{"compound": "cubic diamond (C)", "system": "nitrogen-magnesium pair (N_C–Mg_C), charge 0, Cs but nearly C3v symmetry", "method": "RPBE at r2SCAN's lattice", "mean distance from N to 3 C neighbours (for the defect's N) [Å]": 1.483}